First-principles data

An In atom (bonded to 5 O at 2.09 to 2.15 Å) in InGaZnO4 (amorphous, low density, 5.24 g/cm³) (defect-free, quenched sample 7) was studied in HSE06 on r²SCAN geometries (remark: such values missed their lab check, which had only other elements; a learned potential made the glass), where its ¹¹⁵In NQCC (C_Q) equals -169 MHz.